First-principles data

Task: estimate the HISS result for S on N's site with added H near the interface of Al2O3 on GaN(0001) (4.1 Å into the GaN from interface 1, the Ga face, (0001), of GaN against Al2O3) (remark: one site in one model; one charge is only metastable; its depth differs with its charge; the same calculation in HSE06 missed its lab check).
Answer: ε(+2/+1) − E_VBM, GaN 4.60 eV

Q: What does HSE06 give for Fe_Ga near the interface of the Si₃N₄-capped polar faces of GaN (3.2 Å into the GaN from interface 1, the Ga face, (0001), of GaN against Si3N4) (remark: one site in one model)?
A: The ε(0/-1) − E_VBM, GaN is 2.45 eV.

Q: What does HSE06 give for Fe_Ga near the interface of the SiO₂-capped polar faces of GaN (3.2 Å into the GaN from interface 1, the Ga face, (0001), of GaN against SiO2) (remark: one site in one model)?
A: The ε(0/-1) − E_VBM, GaN is 2.42 eV.

Q: What does TASK give for the V_Ga(H)_3 defect near the interface of an Al₂SiO₅ overlayer on GaN(0001) (3.5 Å into the GaN from interface 1, the Ga face, (0001), of GaN against Al2SiO5) (remark: one site in one model; includes a wider rearrangement of the stack; an unsure charge correction; its depth differs with its charge; the same calculation in HSE06 missed its lab check)?
A: The ε(+6/+5) − E_VBM, GaN is 0.37 eV and the ε(+5/0) − E_VBM, GaN is 0.39 eV.